Computed values

[HISS] monoclinic HfO2, pair made of the H interstitial and N replacing O (H_i–N_O), O sublattice position coordinated by 3 Hf atoms, mean separation 2.08 Å, total spin magnetization 1 μB (charge state +1), 0 μB (charge state 0) (remark: one charge is never the lowest (negative U); such barriers missed their lab check, and real ones can be far lower): classical capture barrier from the configuration-coordinate curves (electron capture at charge +1) = 1.91 eV, Marcus capture barrier (electron capture at charge +1) = 2.08 eV
[DD-r2SCAN] diamond cubic Si (Fd-3m), Sn on Si's site next to interstitial H, net spin 0 μB at charge +1 and 1 μB at charge 0, in a metastable form at charge 0 (remark: one charge is never the lowest (negative U); from an extrapolated curve; such barriers missed their lab check, and real ones can be far lower): classical capture barrier from the configuration-coordinate curves (electron capture at charge +1) = 0.10 eV
[r²SCAN] beta-Si3N4 (P63/m), Rh on Si's site, net spin 2 μB at charge -1 and 3 μB at charge -2 (remark: from an extrapolated curve; such barriers missed their lab check, and real ones can be far lower): classical capture barrier from the configuration-coordinate curves (hole capture at charge -2) = 2.32 eV
[HISS] wurtzite GaN (P63mc, No. 186), pair made of the H interstitial and a vacant Ga site (H_i–Va_Ga), total magnetic moment 2 μB for q = 0 and 1 μB for q = -1 (remark: the spin is unsure; from an extrapolated curve; such barriers missed their lab check, and real ones can be far lower): classical capture barrier from the configuration-coordinate curves (electron capture at charge 0) = 0.80 eV, classical capture barrier from the configuration-coordinate curves (hole capture at charge -1) = 0.44 eV
[r²SCAN] β-Ga2O3, N replacing O (NO), O sublattice position coordinated by 3 Ga atoms, mean separation 1.91 Å, total spin magnetization 0 μB (charge state +3), 1 μB (charge state +2), metastable state of the +3 defect (remark: one charge is never the lowest (negative U); a lower electronic state was found; one charge would lose its carrier to a band; the host also self-traps holes; such barriers missed their lab check, and real ones can be far lower): classical capture barrier from the configuration-coordinate curves (hole capture at charge +2) = 0.45 eV
[HISS] 4H-SiC, Hg replacing Si (HgSi), at a hexagonal (h) Si lattice site, total spin moment 1 μB in the -1 charge state and 0 μB in the -2 charge state (remark: from an extrapolated curve; such barriers missed their lab check, and real ones can be far lower): classical capture barrier from the configuration-coordinate curves (hole capture at charge -2) = 1.93 eV